DFT results

S⁻ formation from gaseous MoSF<sub>3</sub> by electron-induced ion-pair dissociation, leaving MoF<sub>3</sub>⁺ by PBE0-D3(BJ)//ωB97X-D3(BJ) (remark: not checked against measurements) => thermochemical threshold E<sub>th</sub>(0 K) 11.24 eV